compound; symmetry; case; functional; remark; overall reaction energy per removed atom [eV]
fluorinated monoclinic HfO2(-111), with 18.3 F per nm²; -; "reaction Hf* + 4 F* + 2 THF(g) → Hf vacancy + HfF4(THF)2(g) at a top Hf atom (originally bonded to 6 F; already out on the surface, 6.3 Å from its lattice site), in a rebuilt form of the surface, 1.31 nm² cell"; RPBE//r2SCAN+rVV10; "not checked against measurements; the surface has many rebuilt forms, and lower ones may exist; the surface is metastable, as it has a lower form"; 0.08
LaCl3 bulk; P63/m; etch reaction LaCl3(s) + 2 HNMe2(g) → LaCl(NMe2)2(g) + 2 HCl(g); ωB97M-V//r2SCAN+rVV10; only r2SCAN+rVV10 has a lab check's verdict; 6.60
β-PbF2(111); -; reaction Pb* + 2 F* + 2 C2H6(g) → Pb vacancy + Pb(C2H5)2(g) + 2 HF(g) at a top Pb atom (originally bonded to 7 F), 1.35 nm² cell; rev-vdW-DF2//r2SCAN+rVV10; "r2SCAN+rVV10 missed its lab check on which materials etch; may include a rearrangement of the surface; the vacancy's form may be peculiar to r2SCAN+rVV10"; 6.46
fivefold site of GaF3(01-12); -; reaction Ga* + 3 F* + 3 H2(g) → Ga vacancy + GaH3(g) + 3 HF(g) at a top Ga atom (originally bonded to 5 F), 2.01 nm² cell; HSE06-D3(BJ)//r2SCAN+rVV10; r2SCAN+rVV10 missed its lab check on which materials etch; 5.75
α-phase AlF3(11-20); -; reaction Al* + 3 F* + Zn(C2H5)2(g) → Al vacancy + AlF2(C2H5)(g) + ZnF(C2H5)(g) at a top Al atom (originally bonded to 5 F), 1.39 nm² cell; r2SCAN+rVV10; this method missed its lab check on which materials etch; 4.83
HfF4(100); -; reaction Hf* + 4 F* + 3 H2O(g) → Hf vacancy + HfF(OH)3(g) + 3 HF(g) at a top Hf atom (originally bonded to 6 F), 1.52 nm² cell; HSE06-D3(BJ)//r2SCAN+rVV10; r2SCAN+rVV10 missed its lab check on which materials etch; 4.74
MgF2 surface with (110) orientation; -; reaction Mg* + 2 F* + 2 NH3(g) → Mg vacancy + Mg(NH2)2(g) + 2 HF(g) at a top Mg atom (originally bonded to 5 F), 1.58 nm² cell; HSE06-D3(BJ)//r2SCAN+rVV10; r2SCAN+rVV10 missed its lab check on which materials etch; 8.51
CuCl bulk; F-43m; etch reaction CuCl(s) + N2H4(g) → CuCl(N2H4)(g); rev-vdW-DF2//r2SCAN+rVV10; only r2SCAN+rVV10 has a lab check's verdict; 0.34
CaF2 bulk; Fm-3m; etch reaction CaF2(s) + H2(g) → CaHF(g) + HF(g); HSE06-D3(BJ)//r2SCAN+rVV10; only r2SCAN+rVV10 has a lab check's verdict; 6.67
glassy ZrF4; -; reaction Zr* + 4 F* + Ga(NMe2)3(g) → Zr vacancy + ZrF3(NMe2)(g) + GaF(NMe2)2(g) at a top Zr atom (originally bonded to 6 F), 1.39 nm² cell; HSE06-D3(BJ)//r2SCAN+rVV10; "r2SCAN+rVV10 missed its lab check on which materials etch; one site of one small amorphous model"; 3.11
SnF4 bulk; I4/mmm; etch reaction SnF4(s) + 3 Hacnac(g) → SnF(acnac)3(g) + 3 HF(g) (acnac = 4-iminopent-2-en-2-olate); ωB97M-V//r2SCAN+rVV10; only r2SCAN+rVV10 has a lab check's verdict; 1.64